Computed values

At the AM05 level, Zr4Co4ZnAg [C2/m] (remark: doubtful: it includes the strain energy of another functional's geometry) shows an energy of mixing from Zr2Co2Ag and Zr2Co2Zn in the Immm structure of -4.274 meV/atom.